We ran HISS on O vacancy in the vicinity of the a-InGaZnO4/a-SiO2 interface (1.6 Å from interface 1 on the amorphous SiO2 side) (remark: one site in one model; a metastable level in HSE06; a nearby site is lower; a lower state of another sort isn't counted; the same calculation in HSE06 missed its lab check) and found that its +1/0 trap level above the valence band edge of amorphous InGaZnO4 is 1.82 eV.
When O vacancy in the vicinity of the a-InGaZnO4/a-HfO2 interface (d = 0.0 Å from interface 1 into a-HfO2, first shell 2 Hf / 1 In / 1 Zn) is calculated with r2SCAN (remark: one site in one model; a metastable level in HSE06; includes a wider rearrangement of the stack; not converged with the cell's size; the same calculation in HSE06 missed its lab check), the +1/0 trap level above the valence band edge of amorphous InGaZnO4 is 0.97 eV.
We ran r2SCAN on S-decorated O vacancy near the interface of amorphous Al2O3 on amorphous InGaZnO4 (6.4 Å from interface 1 on the amorphous InGaZnO4 side) (remark: one site in one model; a metastable level in HSE06; the glass itself may hold the carrier; its depth differs with its charge; the same calculation in HSE06 missed its lab check) and found that its +1/0 trap level above the valence band edge of amorphous InGaZnO4 is 0.38 eV.